At the WC level, Pb2SiO4 [I4/mmm, #139] shows an electron band mass of 0.32 m_e.
According to GGA-PBEsol, Mg4CdS5 [I-4m2] has an electron band mass of 0.24 m_e.
According to r²SCAN, Li2InGaSe4 [I-4] has an electron band mass of 0.26 m_e.
According to GGA-PBEsol, Al5Sb3Te3 [Pmm2] has an electron band mass of 0.20 m_e.
At the rSCAN level, ordered Rb0.5Cs0.5ScTe2 [P-6m2, #187] shows an electron band mass of 0.63 m_e.
At the PBEsol+D3 level, KLiZnO2 [P3m1, #156] shows an electron band mass of 0.32 m_e.
At the r²SCAN level, CsMgCuSe2 [Cmme, #67] shows an electron band mass of 0.40 m_e.
According to GGA-PBEsol, ZrGeO4 [C2221] has an electron band mass of 0.80 m_e.
At the LDA level, Cd3Zn3S5Se [P3m1] shows an electron band mass of 0.11 m_e.
At the r²SCAN level, Rb2Pt3Se4 [Fmmm] shows an electron band mass of 0.68 m_e.
At the GGA-PBEsol level, ordered SrSe0.8Te0.2 [Immm, #71] (remark: doubtful) shows an electron band mass of 0.37 m_e.
According to r²SCAN, ordered Sc0.4In0.2Ga0.4N [C2/m, #12] has an electron band mass of 0.59 m_e.
At the LDA level, ordered Na1.25Li0.75O [P-43m, #215] shows an electron band mass of 0.42 m_e.
According to mTASK, Rb2LiAlCl6 [Fm-3m, #225] has an electron band mass of 0.78 m_e.
According to HISS, ScBiAs2O8 [Pnc2] (remark: doubtful) has an electron band mass of 2.20 m_e.
At the GGA-PBEsol level, HfZrN2O [I4mm, #107] (remark: doubtful) shows an electron band mass of 0.32 m_e.